Simulation summary

Ag3TlBi2O6 (silver thallium bismuth oxide) (space group C2/m, no. 12) was studied in r2SCAN meta-GGA (remark: doubtful: the cell and its end members may not have kept one structure), where its mixing energy relative to AgTlO2 and AgBiO2 in the R-3m structure equals -16.47 meV atom⁻¹.